Simulation summary

Ga$_2$SnTe$_4$ (I$\bar{4}$); r2SCAN+rVV10; mass density 5.62 g/cm^3; E$_{hull}$ (compound itself excluded from the hull) 88 meV per atom; atomization energy per atom 3.06 eV per atom
Sc2CoAl8 (P4/mmm); r2SCAN meta-GGA; mass density 3.37 g/cm^3; E$_{hull}$ (compound itself excluded from the hull) 0 meV per atom; atomization energy per atom 4.25 eV per atom; N(E$_F$) 0.32 per eV per atom
Y7IrPd40Sn8 (I4/mmm); r2SCAN meta-GGA; mass density 10.03 g/cm^3; E$_{hull}$ (compound itself excluded from the hull) 62 meV per atom; atomization energy per atom 4.67 eV per atom; N(E$_F$) 0.28 per eV per atom
Zr$_8$V$_{15}$O$_{52}$(AsO$_4$) (R3); r2SCAN meta-GGA; mass density 2.93 g/cm^3; E$_{hull}$ (compound itself excluded from the hull) 0 meV per atom; atomization energy per atom 6.31 eV per atom